Y3CdO [#221] by r2SCAN+rVV10 => computed energy band gap 0.0 eV